Computed values

HSE06 hybrid DFT run on an O vacancy near the interface of SiO2 on 4H-SiC(1-100), 2.6 Å into the amorphous SiO2 from interface 2, at a site bonded to 2 Si (remark: one site in one model; one charge is only metastable; this method missed its lab check; includes rebonding) finished: fixed-geometry +1 → 0 level above the valence-band edge of 4H-SiC = 1.66 eV, reorganization energy in the final charge state, q = +1 → 0 = 1.87 eV, ΔQ between the relaxed geometries of charge states +1 and 0 = 3.2 amu^½ Å